Calculated properties

Crystal & Case & Theory & Remark & log10(r_net / s⁻¹) per site at 150 °C, competing reactions neglected & log10(r_net / s⁻¹) per site at 250 °C, competing reactions neglected & log10(r_net / s⁻¹) per site at 350 °C, competing reactions neglected \\
\hline
amorphous SiO2 surface bearing 4.1 OH groups per nm² & reaction [C11H19O2]* + Ru(EtCp)2 → EtCp* + [C11H19O2]Ru(EtCp)* (Ru(EtCp)2 = bis(ethylcyclopentadienyl)ruthenium) at a full inhibitor layer of 2,2,6,6-tetramethyl-3,5-heptanedione (enol) (bound by Hthd + OH* → C11H19O2* + H2O; 1.4 per nm²), less one molecule per cell,, 1.45 nm² surface unit cell, gas-phase pressure of 10 Pa & transition-state theory on optB88-vdW//r2SCAN+rVV10 & not checked against measurements; from a constrained structure, not a true saddle; one patch of a glass that a learned potential made; the final products' energy is unknown; the slab has a lower form; with estimated vibrations & -62.9 & -50.3 & -42.4 \\